DFT results

Compound & Space group & Case & Functional & Remark & Substitutional energy [eV] \\
\hline
LaNi4Si & Cmmm & Hf substituting for La, 1 in 6 & BEEF-vdW & doubtful: it includes the strain energy of another functional's geometry & 0.29 \\
MgScAg$_{2}$F$_{7}$ & Imm2 & point defect O$_\text{F}$ (site 1 of 6), site fraction 1/28 & SevenNet-0 (machine-learned potential) & - & 3.07 \\
calcium orthostannate & Pbam & point defect Na$_\text{Ca}$, site fraction 1/8 & MS1 & doubtful: it includes the strain energy of another functional's geometry & 4.82 \\
In$_{3}$Ga$_{2}$AsSb$_{4}$ & P1 & point defect Mg$_\text{In}$ (next to 1 As and 3 Sb), site fraction 1/9 & HSE06 & doubtful: it includes the strain energy of another functional's geometry & 0.26 \\
Sr$_{2}$SnI$_{6}$ & R-3m & point defect In$_\text{Sn}$, site fraction 1/4 & r2SCAN+D3(BJ)-ATM & - & 0.24 \\
TiAg3Zn12 & P4/mmm & Au substituting for Ag (site 1 of 2), 1 in 6 & r2SCAN+SOC & doubtful: it includes the strain energy of another functional's geometry & -0.50 \\
4H-SnS2 & P63mc & Lu substituting for Sn, 1 in 8 & SCAN+rVV10 & doubtful: it includes the strain energy of another functional's geometry & -2.67 \\
La$_{2}$Pt$_{5}$Zn$_{5}$ & Pmmm & point defect Ag$_\text{Pt}$ (next to 6 Zn), site fraction 1/10 & r2SCAN & - & 1.24 \\
magnesium orthosilicate & Cmc2$_{1}$ & point defect Y$_\text{Mg}$ (4-fold site), site fraction 1/12 & PET-MAD-S 1.6 (machine-learned potential) & - & -0.16 \\
CdHgSTe & I2$_{1}$2$_{1}$2$_{1}$ & point defect Al$_\text{Hg}$, site fraction 1/8 & r2SCAN & - & -0.94 \\
Bi$_{2}$Fe$_{4}$O$_{9}$ & Pbam & point defect Cl$_\text{O}$ (site 1 of 4), site fraction 1/18 & PBEsol & not the ground state; doubtful & 0.98 \\
NiAg8 & I4/mmm & Au substituting for Ag (next to 10 Ag and 2 Ni), 1 in 24 & HSE06 & - & -0.23 \\